First-principles data

| Crystal | Space group | Case | Method | Remark | Result |
|---|---|---|---|---|---|
| monoclinic strontium orthosilicate | - | - | r2SCAN, at 300 K with vibrations | - | volume at 300 K with vibrations by r2SCAN 14.17 Å³ per atom |
| Ti3Ir2In3 | #189 | - | DFT (r2SCAN) | - | net moment 0.00 μB per atom |
| Rb2Hg(TeO3)2 | #12 | - | hybrid DFT (HSE06) | - | energy of formation -1.10 eV per atom |
| Bi2CoMnO6 | #15 | - | r2SCAN+U | - | bulk modulus 131 GPa |
| lithium ditungstate | #2 | - | DFT (r2SCAN) | - | bulk modulus 64 GPa |
| (11-26) Zr3N2 surface | #167 | - | DFT (r2SCAN) | - | surface energy 2.18 J/m² |
| Ga3AlP4 | P-43m | - | DFT (r2SCAN) | - | bulk modulus 88 GPa |
| PbSn3 | P-4m2 | - | r2SCAN+rVV10 | - | shear modulus 20 GPa; Young's modulus 51 GPa |
| (010) Si2Te surface | #63 | - | DFT (r2SCAN) | - | work function 4.13 eV |
| ZrNi6Si6 | #191 | - | DFT (r2SCAN) | - | bulk modulus 195 GPa |
| ZnMo8O10 | I41md | - | Boltzmann equation in the hybrid HSE06 | k-mesh untested; metallic, and in good metals electrons carry most of the heat; the lattice part leaves out scattering by electrons, so may be too high | ratio of the best direction's lattice thermal conductivity to the worst's at 300 K by the Boltzmann equation in HSE06 1.02; lattice thermal conductivity in its worst direction at 300 K by the Boltzmann equation in HSE06 12.61 W/(m K); mean lattice thermal conductivity in HSE06 at 300 K 12.69 W/(m K) |
| chalcopyrite MgSiAs2 | I-42d | - | strained cells' levels (r2SCAN, without spin-orbit coupling) | - | holes' deformation potential 2.1 eV |
| NaLuTi2O6 | Pmn21 | - | DFT (r2SCAN) | - | density 6.01 g/cm³; energy above competing phases 1 meV/atom; cohesive energy 6.48 eV/atom |
| SrY2S4 | #62 | temperature: 300, mass of: Sr, mass: 137.3 | Boltzmann equation in r2SCAN, with Sr's mass set to 137.3 | - | share of the lattice thermal conductivity that is tunnelling between modes at 300 K by the Boltzmann equation in r2SCAN, with one element's mass changed 9.40 %; share of the heat-carrying phonons' scattering that is by four-phonon collisions at 300 K by the Boltzmann equation in r2SCAN, with one element's mass changed 9.3 %; free path beyond which half of the heat is carried at 300 K by the Boltzmann equation in r2SCAN, with one element's mass changed 23.2 nm; lattice thermal conductivity along a at 300 K by the Boltzmann equation in r2SCAN, with one element's mass changed 1.41 W/(m K); lattice thermal conductivity along b at 300 K by the Boltzmann equation in r2SCAN, with one element's mass changed 3.50 W/(m K); lattice thermal conductivity along c at 300 K by the Boltzmann equation in r2SCAN, with one element's mass changed 1.74 W/(m K) |
| Sr2PtGa | #38 | - | vdW-DF-cx | - | volume 28.0 Å³ per atom |
| SrBiO2Cl | #63 | - | r2SCAN+rVV10 | - | net moment 0.00 μB per atom |